crystal & symmetry & system & theory & remark & net spin on the atom (in its Voronoi cell) [electrons] \\
\hline
4H-SiC & P63mc & C on Si's site next to S on C's site, 4H polytype, charge +1, spin 1/2, on the hexagonal site of C and the quasi-cubic site of Si, about Cs symmetry, nucleus: C with 4 Si at 1.87 to 1.90 Å, 4.34 Å from the atom with the most spin, mean of 2 alike & r²SCAN on HSE06 geometries & - & 0.014 \\
o-hafnia & Pca2_1, orthorhombic & Ti(Hf)–C(O) center, charge +1, spin 1/2, on the O site with 3 Hf at a mean 2.10 Å, about C1 symmetry, nucleus: Hf with 7 O at 2.04 to 2.42 Å, 3.23 Å from the atom with the most spin & r²SCAN on HSE06 geometries & this charge is never the stable one; the electron may be partly the host's own & 0.007 \\